First-principles data

When the Sb(0001)/single-layer SnO junction is calculated with r2SCAN+rVV10, the unrelaxed work of separation W_sep is 0.299 J/m2, the vertical distance between the monolayer and the surface is 2.99 angstrom, the WF of the contact is 4.21 eV and the shift of the vacuum level caused by the 2D overlayer is -0.251 eV.
When MoSi2(001) deposited on GaF3(01-12) is calculated with r2SCAN+rVV10 (remark: this method failed a lab check: work of separation), the interfacial work of separation is 0.933 J/m2.
We ran r2SCAN+rVV10 with HSE06 band edges on ScN(100) on triclinic HfZrO4(001) [baddeleyite (001)], coincidence cell 2 and found that its valence band offset of ScN with respect to HfZrO4 is 2.10 eV and its conduction band offset of ScN with respect to HfZrO4 is -2.34 eV.
We ran r2SCAN+rVV10 on P2/c YTaO4(001) on P63mc GaN(11-20) and found that its interfacial work of separation is 2.55 J/m2, its shortest distance across the interface is 1.87 angstrom and its dipole potential step across the interface is 0.612 eV.
When Pnma GdGaO3(110) on Cmc21 Zn2PN3(100) is calculated with r2SCAN+rVV10, the interfacial work of separation is 1.64 J/m2, the shortest distance across the interface is 1.98 angstrom and the dipole potential step across the interface is -0.652 eV.
We ran r2SCAN+rVV10 on Fm-3m Xe(110) on F-43m TbNiSb(110) and found that its interfacial work of separation is 0.291 J/m2, its shortest distance across the interface is 3.33 angstrom and its dipole potential step across the interface is -0.940 eV.
We ran DFT-r2SCAN on Pa2HfSiN2 (Pmmn) and found that its minimum matching area A_min on diamond(001) for a misfit tolerance of 2% is 13 Å² and its epitaxial strain on diamond(001) (best simple lattice match) is 0.5 %.
When Cr3Si (Pm-3n) is calculated with DFT-r2SCAN, the mass per unit volume is 6.67 g/cm3, the formation energy ΔEcp relative to the most competing phases is -17 meV atom⁻¹, the atomization energy per atom is 3.94 eV atom⁻¹ and the density of states at the Fermi energy is 0.58 per eV per atom. Experiment gives it a density of 6.46 g/cm³ (X-ray density).
We ran DFT-r2SCAN on monoclinic HfO(OH)2 (P2_1/c) and found that its K0 is 90 GPa.
We ran r2SCAN+rVV10 on Si(110) deposited on ScAlN2(110) [wurtzite (10-10)], coincidence cell 2 and found that its interfacial work of separation is 1.98 J/m2, its shortest distance across the interface is 1.80 angstrom and its dipole potential step across the interface is 2.48 eV.
We ran r2SCAN+rVV10 with HSE06 band edges on NaCl(100) on SiS2(010), coincidence cell 3 and found that its valence band offset of NaCl with respect to SiS2 is -0.609 eV and its conduction band offset of NaCl with respect to SiS2 is 2.20 eV.
When the In(001)/single-layer GaS junction is calculated with r2SCAN+rVV10, the unrelaxed work of separation W_sep is 0.278 J/m2, the vertical distance between the monolayer and the surface is 3.42 angstrom, the WF of the contact is 4.04 eV and the shift of the vacuum level caused by the 2D overlayer is 0.00768 eV.